First-principles data

Q: What does r2SCAN+U give for Cs3Cu2AlMo4O16 (space group I-42d)?
A: The net magnetic moment μ is 0.00 Bohr magnetons per atom.

Q: What does r2SCAN give for monoclinic TiAlSmCaO6 (space group No. 7) (remark: 4f moments left out)?
A: The net magnetic moment μ is 0.00 Bohr magnetons per atom.

Task: estimate the r2SCAN+rVV10 result for monoclinic NiCs2Te3 (space group No. 11).
Answer: net magnetic moment μ 0.00 Bohr magnetons per atom

Task: estimate the r2SCAN result for Ba3IrO6 (space group C2/m).
Answer: net magnetic moment μ 0.00 Bohr magnetons per atom

Q: What does r2SCANh give for monoclinic TaAlO4 (space group No. 12)?
A: The net magnetic moment μ is 0.00 Bohr magnetons per atom.

Task: estimate the r2SCAN result for rhombohedral Ta3Li3O8 (space group No. 166).
Answer: net magnetic moment μ 0.00 Bohr magnetons per atom

Q: What does r2SCAN give for monoclinic YTe2 (space group No. 12)?
A: The net magnetic moment μ is 0.00 Bohr magnetons per atom.

Task: estimate the r2SCAN result for orthorhombic W4Cu2O11Te2 (space group No. 68).
Answer: net magnetic moment μ 0.00 Bohr magnetons per atom

Q: What does r2SCAN+rVV10 give for SrHf(BO3)2 (space group R-3c)?
A: The net magnetic moment μ is 0.00 Bohr magnetons per atom.

Q: What does r2SCAN give for monoclinic Pd11GdCa3LiO16 (space group No. 8) (remark: the magnetic order is undecided)?
A: The net magnetic moment μ is 0.22 Bohr magnetons per atom.

Task: estimate the r2SCAN+rVV10 result for Cd7(BF4)2S6 (space group P-4).
Answer: net magnetic moment μ 0.00 Bohr magnetons per atom

Q: What does vdW-DF3-opt2 give for tetragonal Cu2CsSb (space group No. 129)?
A: The net magnetic moment μ is 0.00 Bohr magnetons per atom.

Q: What does PBE0 give for NaTl11Pa4F32 (space group Amm2)?
A: The net magnetic moment μ is 0.00 Bohr magnetons per atom.

Task: estimate the r2SCAN+rVV10 result for monoclinic Sb7Te (space group No. 12).
Answer: net magnetic moment μ 0.00 Bohr magnetons per atom

Task: estimate the r2SCAN result for trigonal Ta6KSe8 (space group No. 147).
Answer: net magnetic moment μ 0.00 Bohr magnetons per atom

Task: estimate the r2SCAN+rVV10 result for cubic TaRb3Te4 (space group No. 217).
Answer: net magnetic moment μ 0.00 Bohr magnetons per atom

Q: What does r2SCAN give for rhombohedral SnNbTaC (space group No. 166)?
A: The net magnetic moment μ is 0.00 Bohr magnetons per atom.

Q: What does r2SCAN+rVV10 give for tetragonal BiRhNa (space group No. 139)?
A: The net magnetic moment μ is 0.00 Bohr magnetons per atom.

Q: What does HSE06 give for LN-type SnZnO3?
A: The net magnetic moment μ is 0.00 Bohr magnetons per atom.

Q: What does r2SCAN give for trigonal HgZrScB3 (space group No. 164)?
A: The net magnetic moment μ is 0.00 Bohr magnetons per atom.

Task: estimate the r2SCAN result for rhombohedral WNd3Tl3O12 (space group No. 146) (remark: 4f moments left out).
Answer: net magnetic moment μ 0.00 Bohr magnetons per atom

Q: What does r2SCAN give for monoclinic BiLuLaLiO6 (space group No. 4)?
A: The net magnetic moment μ is 0.00 Bohr magnetons per atom.

Task: estimate the r2SCAN result for Tl4In2Cr3Hf3Se16 (space group P2).
Answer: net magnetic moment μ 0.00 Bohr magnetons per atom

Task: estimate the r2SCAN+rVV10 result for orthorhombic Bi7Y8Te9 (space group No. 35).
Answer: net magnetic moment μ 0.00 Bohr magnetons per atom